Within PBE0-D3(BJ), the gas-phase reaction InF2 → InF + F is found to have an In-F internuclear distance to the outgoing ligand in the undissociated reactant of 1.957 Å, a cumulative Wiberg-Mayer bond order of the leaving ligand to the remaining fragment of 0.69, a relaxed force constant of the breaking bond of 303 N/m, a sum of Bader atomic charges over the leaving ligand in the reactant of -0.70 e and a non-ZPE-corrected dissociation energy to fragments in their unrelaxed geometries of 253 kJ mol⁻¹.